We ran DFT-r2SCAN on monoclinic CsBiN (C2/m, monoclinic) and found that its density of states N(E) averaged over approximately E_F ± 0.4 eV is 0.580 states/eV per atom.

When Ta3Cr2Mn (Cmmm) is calculated with DFT-PBEsol, the density of states N(E) averaged over approximately E_F ± 0.4 eV is 0.802 states/eV per atom and the energy of mixing ΔE_mix (reference states: Cr5Mn and Ta5Mn, both in space group Cmmm) is -103.7 meV per atom.

When the (001) facet of tetragonal ScMnGe (I4/mmm, tetragonal) (6.7 Å thin film) is calculated with mBEEF (remark: doubtful: it includes the strain energy of another functional's geometry), the E_surf is 0.91 J m⁻².

When monoclinic TaPt2S2Se4 (Cm, monoclinic) is calculated with r2SCAN+rVV10 (remark: doubtful: it includes the strain energy of another functional's geometry), the formation energy per atom is -0.61 eV per atom.

We ran DFT-r2SCAN on trigonal Ga5AlN5As (P3, trigonal) and found that its lattice parameter a is 5.732 Å and its lattice constant c is 5.369 Å.

We ran SCAN+rVV10 on the (101) surface of NbPd (P4/mmm) (11.5 Å film) and found that its work function φ is 4.75 eV.

When a neutral Si vacancy (V_{Si}) (8-fold site) in hexagonal Zr5Si4 (P63/mcm, hexagonal) (silicon-rich, 36 atoms/cell) is calculated with DFT-PBEsol, the energy of formation is 1.26 eV.

When the (101) facet of tetragonal KRh2P2 (I4/mmm, tetragonal) (7.4 Å thin film) is calculated with DFT-HSE06, the calculated energy gap is 0.00 eV.

When the (10-10) facet of hexagonal Ta2AgAl3 (P63/mmc, hexagonal) (9.0 Å thin film) is calculated with DFT-PBEsol, the E_surf is 2.17 J m⁻².

When monoclinic CaNi2In2 (C2/m, monoclinic) is calculated with MACE-MPA-0 (machine-learned potential), the volume per atom is 20.8 Å3/atom.

When a neutral Cs vacancy (V_{Cs}) (site 1 of 2) in rhombohedral Cs2Sn2O3 (R-3m, rhombohedral) (28-atom supercell) is calculated with DFT-r2SCAN, the mean outward displacement of first-shell atoms from the defect site is 0.136 Å and the maximum atomic displacement in the host lattice is 0.140 Å.

When Al4PAsSb2 (P3m1) is calculated with PET-OMAD-S+D3(BJ) (machine-learned potential), the G_Hill is 28.90 GPa, the Hill-averaged Young's modulus is 75.44 GPa, the single-crystal elastic constant C11 is 101.0 GPa, the single-crystal elastic constant C12 is 47.85 GPa, the single-crystal elastic constant C13 is 39.72 GPa and the single-crystal elastic constant C33 is 126.2 GPa.

We ran DFT-HSE06 on the (110) facet of cubic MgRuNiAl (F-43m, cubic) (12.6 Å thin film) and found that its calculated energy gap is 0.00 eV.

When hexagonal CaRh3GaGe (P-6m2, hexagonal) is calculated with DFT-r2SCAN, the density of states N(E) averaged over approximately E_F ± 0.4 eV is 0.453 states/eV per atom.

We ran HSEsol on a slab model of the (110) surface of Au2Al (thickness ≈ 8 Å, Mg substituted for the outermost Al) (remark: doubtful) and found that its density of states N(E) averaged over approximately E_F ± 0.2 eV is 0.259 states/eV per atom.

We ran DFT-HSE06 on triclinic Cs4K3RbCd8Sb4As4 (P1, triclinic) and found that its avg. distance from K to its 8 NNs is 3.561 Å.

When the (101) facet of tetragonal NiAuIn4 (P4/mmm, tetragonal) (7.3 Å thin film) is calculated with DFT-r2SCAN, the mean NN distance is 2.684 Å, the slab thickness d between the centres of the outermost atoms is 5.614 Å and the closest atom–atom distance is 2.628 Å.

When the (001) facet of tetragonal Sr2AlO4 (I4/mmm, tetragonal) (12.4 Å thin film) is calculated with HISS, the density of states N(E) averaged over approximately E_F ± 0.2 eV is 0.731 states/eV per atom.

When neutral interstitial H (H_{i}) in tetragonal WCo3Ni4 (I4/mmm, tetragonal) (pure-element reservoirs, 32-atom supercell) is calculated with optPBE-vdW (remark: doubtful: it includes the strain energy of another functional's geometry), the energy of formation is 0.37 eV.

When the (110) facet of tetragonal Ba5Ga (P4/mmm, tetragonal) (8.8 Å thin film) is calculated with DFT (LDA), the work function φ is 1.21 eV.

We ran r2SCAN+rVV10 on Hf2CSb (R-3m) and found that its formation energy per atom is -0.81 eV per atom.

When cubic K2PdH6 (Fm-3m, cubic) is calculated with DD-PBE0, the calculated energy gap is 6.01 eV.

When HfPtNi4 (F-43m) is calculated with DFT-r2SCAN, the density of states N(E) averaged over approximately E_F ± 0.4 eV is 1.011 states/eV per atom.

We ran DFT-HSE06 on the (010) facet of orthorhombic Pd3Cu2In (Cmmm, orthorhombic) (6.2 Å thin film) (remark: doubtful: it includes the strain energy of another functional's geometry) and found that its E_surf is 1.16 J m⁻².

We ran DFT-r2SCAN on a neutral C vacancy (next to 1 Ta and 5 Ti) in Ti5Ta3C4 (Cm) (24-atom cell) and found that its density of states N(E) averaged over approximately E_F ± 0.4 eV is 0.684 states/eV per atom.

When the (100) facet of orthorhombic ZrTaN3 (Pnma, orthorhombic) (5.7 Å thin film) is calculated with DFT-HSE06, the calculated energy gap is 2.24 eV.

When monoclinic K4Si2As3P (Cm, monoclinic) is calculated with DFT-PBEsol, the volume per atom is 28.3 Å3/atom.

When Zr5Ti3N8 (Cmm2) is calculated with HSEsol, the density of states N(E) averaged over approximately E_F ± 0.4 eV is 0.314 states/eV per atom.

We ran DFT-PBEsol on the (101) facet of tetragonal Sc5Pd4Al (P4/mmm, tetragonal) (9.7 Å thin film) and found that its density of states N(E) averaged over approximately E_F ± 0.2 eV is 0.821 states/eV per atom.

We ran DFT-PBEsol on the (100) facet of orthorhombic YAsO (Imm2, orthorhombic) (5.9 Å thin film) (remark: doubtful: the cell's symmetry or starting geometry may have kept it from a lower structure) and found that its density of states N(E) averaged over approximately E_F ± 0.2 eV is 0.228 states/eV per atom.

We ran DFT-r2SCAN on the (100) facet of monoclinic CsVS2 (C2/c, monoclinic) (10.2 Å thin film) and found that its mean NN distance is 2.545 Å, its slab thickness d between the centres of the outermost atoms is 9.249 Å and its closest atom–atom distance is 2.233 Å.

We ran DFT-HSE06 on a Re atom occupying a Si lattice site (Re_{Si}) in trigonal InSiTe3 (P-31m, trigonal) (with 25% rhenium) and found that its calculated max. energy gap near E_F is 0.234 eV and its calculated energy gap between occupied and unoccupied states is 0.000 eV.